Simulation summary

| formula | space group | functional | result |
|---|---|---|---|
| YScRh | P-62m, hexagonal | DFT (r2SCAN) | CIELAB lightness L* 72; color coordinate a* 1; CIELAB yellow-blue coordinate b* -6; chroma C* 6 |
| Y2RuCuC | P4/mmm, tetragonal | DFT (r2SCAN) | partial DOS of Y 4d states at E_F per eV and Y atom 0.51; partial DOS of Ru 4d states at E_F per eV and Ru atom 0.49; partial DOS of Cu 3d states at E_F per eV and Cu atom 0.11; partial DOS of C 2p states at E_F per eV and C atom 0.16 |
| C2H2BrN3 | Pbca, orthorhombic | r2SCAN+rVV10 | H–N nearest-neighbor distance 1.05 Å; C–H nearest-neighbor distance 1.08 Å; C–N nearest-neighbor distance 1.32 Å; C–Br nearest-neighbor distance 1.87 Å |
| MgNb2O4 | Pbcm, orthorhombic | DFT (r2SCAN) | number of electrons in occupied 4d states per Nb atom 3.3; barycentre of the filled part of the Nb 4d band referenced to the valence band edge E_v -3.85 eV; number of electrons in occupied 2p states per O atom 5.0; barycentre of the filled part of the O 2p band referenced to the valence band edge E_v -5.68 eV |
| Ca2FePdO6 | C2/m | r2SCAN+U | average QTAIM charge of Ca 1.61 e; average QTAIM charge of Fe 1.95 e; average QTAIM charge of Pd 1.51 e; average QTAIM charge of O -1.12 e |
| RbHIF7 | P-1 | DFT (r2SCAN) | number of electrons in occupied 2p states per F atom 5.5; barycentre of the filled part of the F 2p band referenced to the valence band edge E_v -2.73 eV |
| Ca2Au7Sn2 | C2/m, monoclinic | DFT (r2SCAN) | partial DOS of Ca 3d states at E_F per eV and Ca atom 0.40; partial DOS of Au 5d states at E_F per eV and Au atom 0.088; partial DOS of Sn 5s states at E_F per eV and Sn atom 0.062; partial DOS of Sn 5p states at E_F per eV and Sn atom 0.63 |
| KMnVS3 | Cmcm, orthorhombic | r2SCAN shifted to the HSE06 gap | index of refraction along a at a wavelength of 589 nm 2.15; n (E ∥ b, λ = 589 nm) 2.44; refractive index n in the crystallographic c direction at λ = 589 nm 2.14 |
| Sr2PtZnN | P21/m, monoclinic | DFT (r2SCAN) | stiffness coefficient c11 93.8 GPa; stiffness coefficient c12 57.1 GPa; stiffness coefficient c13 34.3 GPa; stiffness coefficient c22 91.4 GPa; stiffness coefficient c23 43.1 GPa; stiffness coefficient c33 77.1 GPa |
| RbScSiO4 | P21/m, monoclinic | DFT (r2SCAN) | V_zz(Rb) -8.07 ×10²¹ V/m²; Rb-site field-gradient asymmetry parameter 0.55; magnitude of the Rb quadrupole coupling constant 26.1 MHz; max. NQR freq. (Rb) 13.7 MHz; V_zz(Sc) -3.59 ×10²¹ V/m²; Sc-site field-gradient asymmetry parameter 0.57 |
| La4As2Cl3 | P-3m1 | r2SCAN+rVV10 | reflectance dip wavelength 630 nm; dip reflectance 7 % |
| A-site-ordered perovskite CaCu3Ti4O12 | - | r2SCAN shifted to the HSE06 gap | E_onset (direct absorption, α = 10/μm) 3.62 eV; absorption coefficient at 589 nm from direct transitions 0.00 per μm; theoretical maximum power conversion efficiency of a 0.5 μm thick solar cell from direct absorption 1.2 % |
| NaVIO6 | P312 | DFT (r2SCAN) | separation of the two highest valence bands in the VBM spin channel 1.92 eV |
| CsLaCoCl6 | C2, monoclinic | r2SCAN+U+rVV10 | calculated E_gap 3.56 eV |
| Mn2AuS4 | Fd-3m, cubic | DFT (r2SCAN) | log-log slope of magnetic moment versus volume 0.84; bulk modulus B 86.3 GPa |
| benitoite-type BaTiSi3O9 | - | DFT (r2SCAN) | valence-band hole effective mass within the ab plane 7.2 mₑ; c-axis hole effective mass 1.2 mₑ |